Zn8Ge4Si4SbP15 [P1], (110) surface by r2SCAN meta-GGA (remark: may be polar) => γ$_{surf}$ 0.97 J/m^2
Mn3Co3Ga2 [R3m] by r2SCAN meta-GGA => volumetric mass density 8.22 g/cm^3, signed distance to the hull of all other phases (positive above) -4 meV/atom, cohesive energy (E$_{coh}$) 3.95 eV/atom, DOS at E$_{F}$ 0.29 per eV per atom